Simulation summary

As$_4$Cd$_2$SiSn in #121, +1.2% axial strain in the [100] direction | DFT (LDA) | volume 25.3 A^3/atom
S$_2$SeSn$_4$Te in #12 | PET-OMat-S (machine-learned potential) | volume 27.5 A^3/atom
Ge$_2$Pd$_2$Y in #139, +1% axial strain in the [100] direction | DFT-r2SCAN | volume 18.3 A^3/atom
Ca$_4$MgSr in #123 | GAM | volume 40.0 A^3/atom
RbLi2SbBr6 in R-3, -1.6% biaxial strain in the (0001) plane | mBEEF | volume 34.3 A^3/atom
Pt3ZrS5Te3 in P3m1 | BEEF-vdW | volume 24.1 A^3/atom
Ga$_3$HfRh$_6$Zr$_2$ in #71, under an applied pressure of 7.5 GPa | DFT-r2SCAN | volume 14.9 A^3/atom
TiRu2CN2 in P-3m1 | r²SCAN+SOC | volume 9.9 A^3/atom
S$_3$TeZn$_4$ in #115 | vdW-DF2 | volume 24.0 A^3/atom
SSe$_5$Zn$_6$ in #156 | DFT-r2SCAN | volume 22.2 A^3/atom
ZrTe2 in R-3m, -0.5% biaxial strain in the (0001) plane | rVV10 | volume 32.2 A^3/atom
Sc4RuCo in I422 | DFT-PBEsol | volume 18.6 A^3/atom